Calculated properties

| Compound | System | Functional | Remark | Result |
|---|---|---|---|---|
| gaseous SiH3(NiPr2) | name: (diisopropylamino)silane (DIPAS) | ωB97X-D3(BJ) | - | shortest Si-H distance (center to ligand) 1.486 Å; longest Si-H distance (center to ligand) 1.496 Å; Si-N distance 1.716 Å; smallest H-Si-H angle 107 degrees; largest H-Si-H angle 110 degrees; smallest H-Si-N angle 108 degrees |
| gaseous SiH3(SH)⁻ | doublet, anion of: (sulfanyl)silane | ωB97X-D3(BJ) | the ion is at best metastable | shortest Si-H distance (center to ligand) 1.505 Å; longest Si-H distance (center to ligand) 1.565 Å; Si-S distance 2.482 Å; smallest H-Si-H angle 98 degrees; largest H-Si-H angle 105 degrees; smallest H-Si-S angle 90 degrees |
| gaseous SiH2(thf)⁻ | doublet, in loosely held pieces, anion of: dihydrido(tetrahydrofuran)silicon | ωB97X-D3(BJ) | - | shortest Si-H distance 1.549 Å; Si-O distance 5.127 Å |
| gaseous SiH3(NEt2) | - | PBE0-D3(BJ) | - | shortest Si-H distance (centre to ligand) 1.486 Å; longest Si-H distance (centre to ligand) 1.497 Å; Si-N distance (centre to ligand) 1.716 Å; intrinsic atomic orbital charge on the central Si 0.78 e; Bader charge on the central Si 2.83 e |
| gaseous SiH2(NiPr2)⁻ | singlet, anion of: (diisopropylamido)dihydridosilicon | ωB97X-D3(BJ) | - | shortest Si-H distance (center to ligand) 1.545 Å; longest Si-H distance (center to ligand) 1.559 Å; Si-N distance 1.819 Å; H-Si-H angle 94 degrees; smallest H-Si-N angle 97 degrees; largest H-Si-N angle 100 degrees |